Calculated properties

Ni₂NbSi₂(100) surface (I4/mmm, #139), 5.4 Å slab / PBEsol / work function Φ: 4.83 eV
Ni₄Zr₃Sb₂As₂ (Fmm2, #42), neutral Ni-on-Zr antisite defect (Ni_Zr) (10-fold site), 33-atom supercell, referenced to the pure elements / PBEsol (remark: doubtful: it relaxed to a cell whose proportions differ from the given one's by over 8%) / formation energy E_f: 3.85 eV
Co₆WNb (P6̄m2, #187) / HISS / near-Fermi-level density of states (DOS, window half-width ≈ 0.4 eV): 0.410 states/eV per atom
GaZn₃O₄ (I4̄2m, #121), neutral Ga-on-Zn antisite defect (Ga_Zn) (site 2 of 2), 32-atom supercell, referenced to the pure elements / PBEsol / formation energy E_f: 1.00 eV
Fe₂GdB₂(100) surface (I4/mmm, #139), 5.4 Å slab / HSE06 / near-Fermi-level density of states (DOS, window half-width ≈ 0.2 eV): 0.381 states/eV per atom / spin polarization ratio near the Fermi energy: 4.29 % / largest local magnetic moment (spin contribution): 6.953 μ_B
CoGeO3 (C2/c), (001) surface, 7.4 Å film / r2SCAN+rVV10 (remark: doubtful: it includes the strain energy of another functional's geometry) / surface energy: 1.58 J/m²
RhLiRbF₆(112̄0) surface (P312, #149), 7.9 Å slab / r2SCAN+rVV10 (remark: doubtful: the gap is so narrow that the bands may be crossed or inverted) / calculated E_gap: 0.10 eV
AgCoRu₆ (P4/mmm, #123), neutral Co vacancy defect (v_Co), calculated in a cell of 32 atoms / r²SCAN / near-Fermi-level density of states (DOS, window half-width ≈ 0.4 eV): 1.383 states/eV per atom
Nb4B2SnAs (P-6m2), (11-20) surface, 6.6 Å film / r2SCAN+SOC (remark: doubtful: it includes the strain energy of another functional's geometry) / surface energy: 2.55 J/m²
BaCoSi2 (Pmmn), (100) surface, 3.9 Å film / HSE06 / near-Fermi-level density of states (DOS, window half-width ≈ 0.2 eV): 0.488 states/eV per atom
Mo₂W₃Ta₃(010) surface (Immm, #71), 11.3 Å slab / PBEsol / near-Fermi-level density of states (DOS, window half-width ≈ 0.2 eV): 0.618 states/eV per atom
Al₃B₂As₅(100) surface (Imm2, #44), 3.7 Å slab / HISS / EA: 3.73 eV